Relaxed structures from a DFT study of C on In's site at the In core of the 90° Shockley partial in InP (F-43m)

They can include metastable forms and reference structures, such as a clean host or a free molecule. Learned potentials proposed many of the starting structures, and made any amorphous part.

The defect in the dipole's cell (CIn287P288, charge +2, net moment 1 μB), relaxed in r2SCAN:
576
Lattice="20.4103 -20.5032 0.021 22.9027 20.5032 -0.0398 0 0 16.707" pbc="T T T"
P 21.254 -17.497 0.025
In 23.656 -16.648 0.033
P 16.29 -14.064 0.027
P 23.529 -14.09 0.025
In 18.705 -13.194 0.023
In 25.921 -13.223 0.012
P 11.419 -10.669 0.044
P 25.881 -10.67 0.007
In 13.834 -9.771 0.014
In 21.084 -9.796 0.008
P 28.296 -7.273 0.001
In 8.933 -6.394 0.04
In 30.698 -6.442 0.023
P 30.771 -3.875 0.007
P 37.688 -3.913 0.002
In 3.938 -2.974 0.048
In 11.262 -2.965 0.046
In 1.168 0.45 0.01
P 7.963 2.992 0.036
P 36.898 2.952 0.004
In 10.31 3.918 0.003
In 39.311 3.877 -0.011
P 10.28 6.448 -0.004
P 17.445 6.445 -0.014
P 24.601 6.422 -0.013
P 31.89 6.354 0.049
In 34.314 7.25 0.008
In 19.84 7.294 -0.016
In 27.024 7.261 0
P 12.666 9.761 -0.02
P 19.837 9.843 -0.002
P 27.047 9.824 0
In 15.045 10.643 0.03
In 22.234 10.705 -0.008
In 29.466 10.672 0.02
P 29.424 13.238 0.007
P 22.172 13.263 -0.009
In 17.387 14.043 -0.003
In 24.574 14.114 -0.005
P 24.437 16.674 -0.015
In 19.634 17.514 -0.021
P 8.836 -3.834 0.054
P 3.619 -0.418 0.067
In 8.174 0.438 0.121
In 31.874 3.774 0.116
P 15.002 13.187 0.085
P 10.565 -0.473 0.172
In 33.173 -3.082 0.285
P 33.928 -0.61 0.898
P 36 -0.614 1.747
P 15.579 -0.332 1.801
P 12.725 -3.757 2.027
In 15.206 -2.871 2.017
P 30.032 -0.507 2
P 22.898 -0.422 2.005
In 25.354 0.444 1.966
In 18.057 0.457 1.956
P 18.494 2.99 2.043
P 25.705 2.988 2.048
In 13.865 3.88 2.039
P 17.654 -17.478 2.107
In 20.063 -16.612 2.117
P 19.92 -14.051 2.116
P 27.105 -14.066 2.106
In 15.036 -13.239 2.115
In 22.334 -13.219 2.115
P 15.029 -10.654 2.111
P 22.279 -10.659 2.101
P 29.457 -10.672 2.092
In 31.876 -9.918 2.086
In 10.207 -9.783 2.136
In 17.447 -9.765 2.096
In 24.688 -9.822 2.098
P 31.848 -7.378 2.089
P 24.702 -7.264 2.085
P 10.212 -7.196 2.127
P 17.475 -7.184 2.072
In 19.918 -6.374 2.077
In 27.107 -6.431 2.086
In 12.653 -6.337 2.079
P 27.201 -3.87 2.069
P 5.212 -3.815 2.134
P 20.046 -3.811 2.054
In 29.603 -3.051 2.089
In 36.505 -3.127 2.103
In 22.487 -2.964 2.053
In 40.886 0.474 2.052
P 4.417 2.985 2.111
P 11.44 3.108 2.135
In 35.557 3.728 2.09
In 28.165 3.817 2.067
In 6.778 3.896 2.107
In 20.903 3.86 2.051
P 35.518 6.326 2.084
P 13.86 6.419 2.07
P 21.004 6.417 2.071
P 28.244 6.385 2.082
In 30.678 7.229 2.139
In 9.075 7.3 2.069
In 16.256 7.265 2.077
In 23.409 7.286 2.076
P 16.246 9.809 2.107
P 23.432 9.845 2.081
P 30.698 9.811 2.109
In 18.636 10.676 2.088
In 25.844 10.7 2.087
P 18.58 13.228 2.093
P 25.801 13.264 2.083
In 20.965 14.104 2.082
In 28.215 14.124 2.096
P 20.832 16.662 2.069
In 23.216 17.534 2.07
P 22.897 20.089 2.064
In 34.219 -6.529 2.218
In 7.629 -2.919 2.168
In 4.789 0.44 2.19
P 7.243 -0.375 2.337
In 11.379 0.607 2.264
P 33.043 2.881 2.253
P 34.157 -3.993 2.406
In 32.338 0.415 2.643
In 28.803 0.418 4.03
In 37.099 0.445 3.997
In 18.857 -2.941 4.147
P 19.243 -0.399 4.073
P 26.407 -0.444 4.109
P 39.586 -0.412 4.064
In 14.777 0.462 4.138
In 21.711 0.45 4.097
P 14.988 2.996 4.132
P 22.075 2.994 4.137
In 17.381 3.871 4.147
In 24.502 3.857 4.136
In 39.31 3.871 4.146
In 19.631 17.548 4.142
P 21.256 -17.493 4.21
In 23.658 -16.646 4.228
P 16.285 -14.067 4.202
P 23.526 -14.093 4.207
In 18.698 -13.186 4.202
In 25.922 -13.249 4.214
P 11.419 -10.681 4.215
P 25.862 -10.7 4.191
P 18.65 -10.611 4.202
In 28.26 -9.879 4.194
In 13.829 -9.76 4.203
In 21.079 -9.794 4.19
P 28.246 -7.338 4.177
P 13.845 -7.175 4.202
P 21.099 -7.23 4.179
In 30.661 -6.607 4.184
In 23.52 -6.396 4.172
In 9.009 -6.274 4.218
In 16.281 -6.312 4.175
P 30.633 -4.082 4.159
P 37.698 -3.885 4.204
P 23.636 -3.835 4.158
P 9.03 -3.663 4.229
P 16.374 -3.733 4.154
In 3.931 -2.981 4.21
In 11.591 -3.006 4.196
In 26.054 -2.992 4.153
P 12.433 -0.544 4.211
P 3.583 -0.431 4.25
In 1.167 0.457 4.194
P 29.358 2.936 4.176
P 36.872 2.989 4.158
P 7.925 3.078 4.209
In 10.261 4.022 4.226
P 17.427 6.418 4.167
P 24.615 6.42 4.156
P 10.275 6.533 4.173
In 34.314 7.234 4.178
In 12.695 7.267 4.171
In 19.824 7.276 4.16
In 27.036 7.276 4.165
P 12.661 9.806 4.173
P 19.832 9.827 4.171
P 27.073 9.847 4.17
In 15.057 10.632 4.2
In 22.228 10.695 4.17
In 29.494 10.719 4.188
P 22.17 13.252 4.168
P 29.49 13.303 4.177
In 17.39 14.063 4.185
In 24.571 14.107 4.168
P 24.432 16.664 4.158
In 31.854 3.767 4.333
P 31.884 6.347 4.25
P 15.024 13.167 4.258
In 8.487 0.57 4.445
In 32.913 -3.121 4.483
P 32.239 -0.633 5.122
P 30.158 -0.642 5.938
In 10.985 0.597 5.945
P 36.131 -0.487 6.141
P 27.173 -3.903 6.247
In 29.57 -3.138 6.23
In 22.467 -2.955 6.249
P 22.86 -0.412 6.211
In 18.185 0.432 6.239
In 25.299 0.458 6.217
In 40.825 0.459 6.165
P 18.509 2.989 6.239
P 25.686 2.998 6.232
P 11.464 3.076 6.244
In 13.864 3.837 6.233
In 28.131 3.847 6.234
In 20.913 3.862 6.232
P 21.012 6.419 6.244
In 23.418 7.281 6.245
P 20.824 16.672 6.232
In 23.211 17.539 6.239
P 22.858 20.092 6.217
P 17.621 -17.489 6.281
In 20.039 -16.629 6.292
P 19.91 -14.068 6.288
P 27.115 -14.08 6.317
In 15.079 -13.187 6.296
In 22.324 -13.232 6.294
P 22.275 -10.673 6.276
P 29.464 -10.688 6.292
P 15.044 -10.612 6.298
In 31.871 -9.895 6.292
In 10.211 -9.781 6.301
In 24.682 -9.835 6.279
In 17.452 -9.715 6.297
P 31.847 -7.354 6.297
P 24.697 -7.279 6.258
P 10.217 -7.193 6.302
P 17.456 -7.128 6.31
In 27.101 -6.457 6.265
In 12.649 -6.31 6.322
In 19.907 -6.348 6.268
P 5.192 -3.837 6.285
P 20.016 -3.784 6.268
In 36.499 -3.036 6.277
In 7.599 -2.935 6.293
In 15.232 -2.908 6.318
P 4.434 2.987 6.301
In 6.809 3.876 6.328
In 35.653 3.854 6.287
P 13.871 6.39 6.252
P 28.234 6.408 6.26
P 35.57 6.416 6.268
In 9.092 7.274 6.3
In 16.248 7.28 6.25
In 30.666 7.257 6.313
P 16.244 9.82 6.287
P 23.434 9.84 6.254
P 30.696 9.832 6.282
In 18.639 10.671 6.258
In 25.846 10.69 6.258
P 18.587 13.219 6.263
P 25.797 13.252 6.253
In 20.965 14.113 6.25
In 28.21 14.107 6.259
In 34.231 -6.52 6.362
P 12.72 -3.73 6.374
P 7.154 -0.413 6.412
P 15.722 -0.378 6.391
In 4.742 0.435 6.351
P 33.232 2.944 6.429
P 34.182 -3.977 6.48
In 33.842 0.466 6.814
P 26.623 -0.434 8.216
In 29.117 0.431 8.173
In 37.364 0.417 8.181
P 21.118 -7.237 8.341
In 23.535 -6.393 8.344
P 23.671 -3.831 8.318
In 26.084 -2.962 8.326
P 39.756 -0.432 8.299
In 21.727 0.458 8.324
P 15.045 3.043 8.342
P 22.092 3.002 8.32
P 29.399 2.971 8.3
In 24.51 3.873 8.323
In 39.306 3.877 8.344
In 17.409 3.958 8.316
P 24.609 6.428 8.34
P 17.451 6.485 8.335
In 12.692 7.226 8.344
In 19.852 7.309 8.331
P 12.665 9.767 8.347
P 19.841 9.854 8.349
In 22.238 10.71 8.34
P 22.171 13.266 8.34
In 17.387 14.044 8.348
In 24.574 14.112 8.338
P 24.434 16.669 8.325
In 19.633 17.513 8.33
P 21.251 -17.496 8.381
In 23.655 -16.649 8.401
P 16.287 -14.064 8.385
P 23.529 -14.091 8.385
In 18.704 -13.199 8.377
In 25.923 -13.228 8.397
P 11.421 -10.663 8.394
P 25.883 -10.674 8.371
P 18.664 -10.631 8.365
In 13.834 -9.751 8.397
In 21.086 -9.798 8.363
In 28.282 -9.828 8.373
P 28.298 -7.274 8.358
P 13.855 -7.164 8.415
In 8.942 -6.378 8.388
In 30.699 -6.441 8.371
In 16.26 -6.213 8.425
P 30.773 -3.873 8.355
P 37.687 -3.913 8.354
P 8.837 -3.815 8.382
In 3.937 -2.982 8.373
In 11.236 -2.882 8.354
In 18.819 -2.914 8.374
P 3.565 -0.435 8.428
P 19.294 -0.388 8.367
P 10.916 -0.336 8.38
In 1.133 0.45 8.368
P 8.013 2.949 8.391
P 36.894 2.951 8.358
In 10.371 3.846 8.399
P 10.3 6.396 8.37
P 31.892 6.358 8.397
In 27.031 7.267 8.352
In 34.316 7.255 8.359
P 27.052 9.829 8.352
In 15.045 10.644 8.378
In 29.471 10.679 8.372
P 15.001 13.188 8.437
P 29.431 13.246 8.354
P 16.303 -3.605 8.53
In 8.403 0.393 8.499
In 31.877 3.778 8.464
In 33.175 -3.083 8.637
In 15.357 0.55 8.795
P 33.928 -0.611 9.251
P 36 -0.616 10.101
P 30.034 -0.502 10.348
P 22.975 -0.433 10.349
In 25.408 0.449 10.311
In 31.863 -9.907 10.44
P 31.842 -7.371 10.443
P 24.711 -7.264 10.434
P 17.497 -7.205 10.438
In 19.933 -6.382 10.434
In 27.113 -6.424 10.439
P 27.21 -3.864 10.417
P 20.072 -3.825 10.408
In 22.506 -2.966 10.406
In 29.61 -3.045 10.439
In 40.872 0.469 10.409
In 18.045 0.615 10.431
P 25.725 2.994 10.398
P 18.566 3.107 10.402
In 35.554 3.729 10.443
In 28.18 3.82 10.417
In 13.901 3.906 10.417
In 20.97 3.913 10.41
P 35.516 6.328 10.437
P 28.249 6.387 10.434
P 21.027 6.458 10.424
In 9.093 7.251 10.439
In 16.273 7.298 10.433
In 23.429 7.305 10.429
P 23.433 9.857 10.433
In 18.642 10.686 10.441
In 25.844 10.696 10.438
P 18.581 13.235 10.446
P 25.785 13.255 10.432
In 20.967 14.106 10.433
In 28.198 14.098 10.441
P 20.832 16.662 10.419
In 23.219 17.529 10.417
P 22.878 20.082 10.423
P 17.647 -17.485 10.46
In 20.057 -16.621 10.47
P 19.919 -14.064 10.465
P 27.121 -14.118 10.471
In 15.033 -13.241 10.474
In 22.329 -13.225 10.467
P 15.03 -10.655 10.478
P 22.284 -10.667 10.45
P 29.46 -10.709 10.452
In 10.205 -9.785 10.483
In 17.451 -9.78 10.454
In 24.688 -9.821 10.453
P 10.191 -7.202 10.481
In 12.599 -6.251 10.469
P 5.162 -3.847 10.471
P 12.52 -3.652 10.479
In 36.505 -3.129 10.457
In 7.575 -2.992 10.488
In 4.792 0.425 10.498
P 11.582 2.938 10.46
P 4.446 2.975 10.464
In 6.835 3.829 10.465
P 13.892 6.433 10.45
In 30.682 7.228 10.49
P 16.249 9.833 10.462
P 30.697 9.808 10.461
In 34.218 -6.532 10.572
In 14.865 -2.516 10.554
P 7.239 -0.446 10.585
In 12.209 0.406 10.606
P 33.041 2.884 10.604
C 14.393 -0.22 10.736
P 34.157 -3.995 10.76
In 32.34 0.417 10.996
P 15.51 0.569 11.93
P 16.352 -3.678 12.383
P 19.379 -0.399 12.368
P 39.582 -0.416 12.425
In 28.821 0.423 12.388
In 37.096 0.441 12.353
In 21.811 0.457 12.428
P 15.042 2.761 12.431
P 25.862 -10.709 12.54
P 18.666 -10.643 12.54
In 28.258 -9.881 12.537
In 21.088 -9.81 12.538
P 21.125 -7.25 12.521
P 28.245 -7.34 12.528
P 13.834 -7.138 12.546
In 30.657 -6.6 12.539
In 23.536 -6.399 12.521
In 16.267 -6.27 12.475
P 30.631 -4.076 12.514
P 23.665 -3.841 12.5
In 26.075 -2.985 12.503
In 18.861 -2.918 12.463
P 26.429 -0.438 12.469
In 1.171 0.45 12.537
P 29.365 2.941 12.532
P 22.111 3.004 12.49
P 36.867 2.985 12.512
In 10.384 3.862 12.508
In 17.375 3.889 12.485
In 24.53 3.86 12.491
In 39.306 3.861 12.5
P 10.296 6.41 12.518
P 17.418 6.431 12.525
P 24.617 6.42 12.511
In 34.316 7.24 12.533
In 12.671 7.282 12.51
In 19.826 7.275 12.514
In 27.037 7.263 12.521
P 12.65 9.815 12.524
P 19.827 9.827 12.526
P 27.053 9.826 12.525
In 22.224 10.694 12.524
In 29.471 10.676 12.544
P 22.164 13.25 12.522
P 29.428 13.244 12.534
In 17.389 14.061 12.54
In 24.565 14.101 12.522
P 24.423 16.658 12.512
In 19.634 17.544 12.496
P 21.258 -17.5 12.558
In 23.66 -16.654 12.566
P 16.284 -14.08 12.553
P 23.523 -14.1 12.556
In 25.921 -13.26 12.552
In 18.701 -13.21 12.551
P 11.419 -10.673 12.567
In 13.822 -9.735 12.554
In 8.939 -6.383 12.575
P 37.699 -3.887 12.559
P 8.832 -3.82 12.589
In 3.922 -2.997 12.563
In 11.234 -2.9 12.602
P 3.59 -0.444 12.568
In 8.468 0.439 12.649
P 8.021 2.971 12.557
P 31.886 6.351 12.604
In 15.052 10.63 12.559
P 15.021 13.166 12.614
P 10.948 -0.354 12.737
In 31.859 3.771 12.688
In 32.914 -3.121 12.838
P 32.243 -0.632 13.478
P 15.764 -0.269 14.051
P 30.163 -0.639 14.299
In 18.226 0.465 14.444
In 15.2 -2.838 14.487
P 36.132 -0.489 14.498
In 40.837 0.455 14.52
P 17.624 -17.494 14.633
In 20.042 -16.635 14.643
P 19.91 -14.074 14.643
P 27.118 -14.104 14.642
In 15.079 -13.197 14.642
In 22.322 -13.236 14.643
P 22.276 -10.677 14.631
P 29.462 -10.703 14.626
P 15.049 -10.624 14.63
In 31.863 -9.89 14.644
In 24.68 -9.834 14.625
In 17.463 -9.744 14.616
P 24.699 -7.278 14.614
P 17.483 -7.166 14.571
In 27.102 -6.454 14.617
In 19.926 -6.366 14.594
In 12.633 -6.24 14.643
P 27.175 -3.9 14.604
P 20.053 -3.805 14.556
P 12.659 -3.622 14.646
In 29.572 -3.135 14.588
In 22.494 -2.961 14.58
In 36.499 -3.038 14.632
P 22.894 -0.418 14.566
In 25.322 0.459 14.579
P 4.441 2.98 14.633
P 11.479 3.045 14.643
P 18.526 3.008 14.563
P 25.693 2.999 14.596
In 6.824 3.848 14.631
In 28.137 3.847 14.595
In 13.861 3.851 14.564
In 20.929 3.872 14.573
In 35.652 3.853 14.643
P 13.889 6.396 14.551
P 21.012 6.425 14.599
P 28.236 6.407 14.619
P 35.568 6.415 14.622
In 9.093 7.255 14.601
In 16.261 7.289 14.616
In 23.418 7.281 14.598
P 16.246 9.825 14.647
P 23.427 9.838 14.61
P 30.698 9.828 14.639
In 18.642 10.673 14.615
In 25.838 10.682 14.614
P 18.589 13.221 14.619
P 25.778 13.242 14.612
In 20.967 14.114 14.608
In 28.19 14.087 14.623
P 20.829 16.673 14.589
In 23.216 17.539 14.599
P 22.876 20.093 14.573
In 10.216 -9.782 14.66
P 31.843 -7.35 14.652
P 10.215 -7.193 14.659
In 34.229 -6.521 14.719
P 5.149 -3.857 14.661
In 7.555 -2.996 14.675
P 7.182 -0.448 14.676
In 4.755 0.428 14.651
In 30.669 7.255 14.671
P 34.182 -3.978 14.836
P 33.231 2.945 14.786
In 11.94 0.545 14.972
In 33.844 0.467 15.17
In 14.477 0.578 16.234
In 29.108 0.428 16.539
In 37.369 0.417 16.535
P 16.393 -3.719 16.609
P 19.259 -0.413 16.599
P 26.611 -0.436 16.593
In 21.701 0.453 16.639
P 15.028 3.047 16.648
P 18.66 -10.624 16.713
In 28.281 -9.826 16.707
P 13.864 -7.188 16.696
P 21.111 -7.232 16.693
In 23.531 -6.393 16.698
In 16.29 -6.306 16.667
P 23.662 -3.829 16.676
In 18.876 -2.953 16.651
In 26.078 -2.966 16.684
P 39.763 -0.431 16.654
P 22.072 2.994 16.67
P 29.395 2.968 16.662
In 17.403 3.905 16.656
In 24.496 3.867 16.679
In 12.695 7.217 16.662
